First-principles data

Within harmonic transition-state theory on optB88-vdW//rev-vdW-DF2, the surface reaction of adsorbed Al(CH3)3Cl with adsorbed Cu, giving adsorbed Al(CH3)2Cl and Cu(CH3), on the mixed Al/Cu-terminated (001) face of η2-CuAl with axes ordered b < c < a (remark: the same calculation in rev-vdW-DF2 missed its lab check on barriers) is found to have a log10 of the forward rate constant in s⁻¹ (200 °C, per site at unit coverages) of 6.8, a log10 of the forward rate constant in s⁻¹ (300 °C, per site at unit coverages) of 8.1, a log10 of the forward rate constant in s⁻¹ (400 °C, per site at unit coverages) of 8.9 and a log10 of the backward rate constant in s⁻¹ (300 °C, per site at unit coverages) of 2.5.
an m-ZrO2 (-111) slab in vacuum (P21/c, 6 cation layers) (with 2 H2O taken up on each face, doped with 1 Sr for Zr and 1 O vacancy per 44 Å² cell, dopants in the middle layers) was studied in LDA on r2SCAN+rVV10 geometries (remark: not checked against measurements), where its solution energy (taking up rock-salt SrO and giving off monoclinic ZrO2) equals 1.415 eV per Sr.
An O atom (bonded to 1 In, 1 Ga and 1 Zn; 3.13 Å from the defect) at an O vacancy holding two H (charge +2; as one H on metal and a hydroxyl; the missing O was bonded to 3 Ga; nearest metals Ga at 1.5 Å, Zn at 2.9 Å, Ga at 3.0 Å, Ga at 3.0 Å and Ga at 3.0 Å) in amorphous oxide with a metal composition of In:Ga:Zn = 1:4:1 was studied in DFT (r2SCAN) (remark: not checked against measurements; a learned potential made the glass; includes a lasting rearrangement of the glass; without the cell's charged background, about 0.2 eV higher per unit of positive charge; with the core hole its sign may differ), where its initial-state O 1s binding-energy shift (relative to its element's mean in the defect-free film) equals -0.07 eV and its initial-state O 1s binding-energy shift (relative to the same atom without the defect) equals 0.13 eV.
Within DD-r2SCAN, the complex formed by a H interstitial and Ca incorporated on the Hf sublattice in monoclinic hafnium dioxide (net spin 1 μB at charge 0 and 0 μB at charge -1) (remark: one charge is never the lowest (negative U); such values missed their lab check) is found to have a vertical emission energy if radiative (electron capture at charge 0) of 3.88 eV.
The band of the bend of CH bonded to two C and Ru (mixed with the C-C stretch of CH bonded to two C and Ru; the 2nd highest in wavenumber of 7 such; 2 modes per cell) at the reacting site after the step RuCp2 → Ru(C5H5)* + C5H5* on Ru(0001)-(2×2)-O (hcp hollow, 1/4 ML) (1.0 nm² cell) was studied in DFT (PBEsol) (remark: such values missed their lab check in r2SCAN+rVV10; the product may have lower forms), where its harmonic wavenumber (intensity-weighted mean) equals 1338 cm-1.
Within RPBE, CoSi2 (cobalt disilicide) (space group #225) (fluorite-type structure, in shear on (111) along [11-2], other stresses relaxed) (remark: the same calculation in r2SCAN missed its lab check; in r2SCAN an instability sets in before the peak) is found to have an ideal shear strength (first peak of the true stress) of 17.6 GPa.
The band of the Si-O stretch of OH bonded to Si (mixed with the bend of OH bonded to Si; motion of the slab's own bonds; 6 modes per cell) at the reacting site before the step Ru(chd)(CO)3 → Ru(chd)(CO)2* + CO (chd = 1,3-cyclohexadiene) on hydroxylated (101) face of α-cristobalite SiO2 with 4.9 OH nm⁻² present as single silanols (1.6 nm² cell) was studied in r2SCAN+rVV10, where its mean length of the stretching bonds equals 1.630 Å, its Cartesian force constant between the bond's two atoms (along the bond) equals 26.3 eV/Å² and its share of the named motion in the band equals 55 %.
Vacancy-mediated Ag diffusion in HfC (hafnium monocarbide) (space group #225) (on C's site, paired with a vacancy of C) was studied in DFT (r2SCAN) (remark: not checked against measurements), where its solute-vacancy binding energy (positive if they attract) equals 0.15 eV.
Within DFT (PBEsol), diffusion of the interstitial H along the coincidence interface of Si-terminated CoSi2(111) with Si-terminated 3C-SiC(111) (matched at 9:13 surface cells, rotated by 13.9°, SiC strained by 1.5% and 1.5%) (remark: the same calculation in r2SCAN missed its lab check; an idealized interface) is found to have a migration barrier (along [-101]) of 1.03 eV, a migration barrier (along [1-21]) of 1.03 eV, a migration barrier in the easiest direction minus the bulk's of 0.72 eV and a migration barrier in the easiest direction minus the bulk's, plus the segregation energy of -0.10 eV.
gaseous Nb(O)H(OiPr)2 (name: hydridodiisopropoxooxoniobium) was studied in r2SCAN-D4//ωB97X-D3(BJ) (remark: not checked against measurements), where its vertical ionization energy equals 9.46 eV, its adiabatic ionization energy (the cation is rearranged) equals 7.07 eV, its adiabatic electron affinity equals 0.43 eV and its anion vertical detachment energy equals 1.17 eV.
Within hybrid DFT (HSE06), interstitial Mn in hexagonal La2O3 (space group P-3m1) (remark: a lower state may be missing; less sure for a partly filled d or f shell; r2SCAN misplaces the host's 4f levels; the host's gap may be too narrow; this method missed its lab check) is found to have a transition level above valence band (+4/+3) of 1.08 eV, a transition level below conduction band (+4/+3) of 4.15 eV, a transition level above valence band (+3/+2) of 1.90 eV, a transition level below conduction band (+3/+2) of 3.34 eV, a transition level above valence band (+2/+1) of 4.08 eV and a transition level below conduction band (+2/+1) of 1.16 eV.
the splitting of CHCHCHCHCH* into CHCHCH* and C2H2* on the NiAl(100) surface with aluminum as the outermost layer was studied in r2SCAN+rVV10//rev-vdW-DF2 (remark: the same calculation in rev-vdW-DF2 missed its lab check), where its activation barrier from the adsorbed reactant equals 0.75 eV.